Computed values

* 4H-ZnSe (10-10), 3.5 Å film: DFT-PBEsol electron affinity (EA) 3.7 eV [measured: ZnSe (F-43m): electron affinity 4.09 eV (approximate value)]
* Si (111), 6.3 Å film, hydrogen-capped: LAK electron affinity (EA) 3.2 eV
* Cd2SSe [P4/mmm], (110) surface, 5.5 Å film: DFT-PBEsol electron affinity (EA) 4.6 eV
* PtAsBr [P3m1], sheet, 3 layers: PBE+D3(BJ) (remark: doubtful) electron affinity (EA) 4.0 eV
* monoclinic Na2CeYSe4 (010) [C2/m], 4.2 Å film: DFT-r2SCAN electron affinity (EA) 3.1 eV
* orthorhombic In3PAsSb (010) [Imm2], 4.4 Å film: DFT-PBE electron affinity (EA) 3.8 eV
* hexagonal TiSiC2 (11-20) [P6_3mc], 8.0 Å film: DFT-PBEsol electron affinity (EA) 3.5 eV
* rhombohedral AlBAs2 (11-20) [R3m], 9.1 Å film: LAK electron affinity (EA) 4.4 eV
* trigonal AlBN2 (11-20) [P3m1], 10.0 Å film: HSE06@PBE electron affinity (EA) 2.1 eV
* monoclinic YSc5N6 (100) [C2/m], 13.8 Å film: DFT-PBE electron affinity (EA) 3.7 eV
* AlTaO4 [Pbcn], (010) surface, 5.6 Å film: DFT-PBEsol electron affinity (EA) 3.1 eV
* BAs [P-6m2], sheet, 2 layers: DFT-PBE (remark: doubtful) electron affinity (EA) 4.4 eV
* rhombohedral NaNbO3 (11-20) [R3c], 5.5 Å film: DFT-PBEsol electron affinity (EA) 2.5 eV
* RbF [Fm-3m], (001) surface, 10.9 Å film: DFT-PBE electron affinity (EA) 0.7 eV
* Ga3PAsSb [P3m1], (11-20) surface, 8.1 Å film: BLYP electron affinity (EA) 3.5 eV
* cubic SrF2 (111), 16.6 Å film: DFT-r2SCAN electron affinity (EA) 0.9 eV
* In3GaSe4 [Cm], sheet, 1 layer: HSE06@PBE (remark: doubtful) electron affinity (EA) 4.2 eV
* monoclinic AgPS3 (010) [C2/m], 10.1 Å film: DFT-PBEsol electron affinity (EA) 3.9 eV
* trigonal ZnSnN2 (11-20) [P3m1], 3.4 Å film: DFT-r2SCAN electron affinity (EA) 4.5 eV
* tetragonal CaWO4 (001) [I4_1/a], 5.8 Å film: DFT-PBE electron affinity (EA) 3.3 eV
* rhombohedral Ag2ClBr (11-20) [R-3m], 6.1 Å film: HSE06@PBE electron affinity (EA) 4.5 eV
* orthorhombic In4AlSb5 (100) [Imm2], 6.9 Å film: DFT-PBEsol electron affinity (EA) 4.6 eV
* rhombohedral InGaPSb (11-20) [R3m], 6.4 Å film: DFT-PBE electron affinity (EA) 4.6 eV
* Na2SO4-V (010), 7.1 Å film: DFT (LDA) electron affinity (EA) 2.3 eV
* orthorhombic InGaP2 (100) [Pmn2_1], 4.0 Å film: HSEsol electron affinity (EA) 3.5 eV
* PbFBr [P4/nmm], (100) surface, 6.2 Å film: HSE06@PBE electron affinity (EA) 3.0 eV
* rutile SnO2 (001) [P4_2/mnm], 6.4 Å film: DFT-r2SCAN electron affinity (EA) 5.9 eV [measured: SnO2 (P42/mnm): electron affinity 5 eV]
* 3C-AlN (110), 4.7 Å film: DFT-HSE06 electron affinity (EA) 3.2 eV [measured: AlN (P63mc): electron affinity 1.9 eV]
* Sn2ZrPtS4Se4, neutral antisite Sn on the Se sublattice (SnSe) (next to 2 Sn and 1 Zr) in a sheet, 36-atom cell: DFT-HSE06 (remark: doubtful: the step to a band edge, which was taken from another method's bands, may not hold here) electron affinity (EA) 4.7 eV
* trigonal SnSSe [P3m1], 2D sheet, 3 layers: PBE+D3(BJ) (remark: doubtful) electron affinity (EA) 5.0 eV
* CdTe (110), 9.4 Å film: DFT (LDA) electron affinity (EA) 4.3 eV [measured: CdTe (F-43m): electron affinity 4.28 eV (p-type)]
* trigonal Pb2CdS2Se (10-10) [P-3m1], 3.6 Å film: DFT-PBEsol electron affinity (EA) 4.1 eV